Computed values

compound, symmetry, case, functional, result
triclinic Zr5W, P-1, -, r2SCAN, unit cell dimension a 3.429 Å; cell parameter along the b axis 5.824 Å; lattice parameter c 7.333 Å; volumetric mass density 8.097 g/cm^3; average nearest-neighbour interatomic distance 2.891 Å; W–neighbour distance averaged over the 8 closest atoms 2.863 Å
tetragonal YInV2O8, I-4m2, "Sn incorporated on the vanadium sublattice (site 2 of 2), 1 of 6 replaced", r2SCAN, "unit cell dimension a 7.033 Å; lattice parameter c 6.388 Å; doped-site bond distance d_avg, averaged over the 4 nearest neighbours 1.918 Å; relative variation of the volume per atom 3.123 %"